We ran RPBE on C diffusion along the coincidence interface of Rh(111) with bcc Ta(110) (matched at 6:5 surface cells, rotated by 19.5°, Ta strained by -0.4% and -2.4%) (remark: the same calculation in r2SCAN missed its lab check; an idealized interface; the defect probably lies lower away from the interface) and found that its relative stability of the C interstitial (energy above the lowest-energy C state there) is 0.00 eV.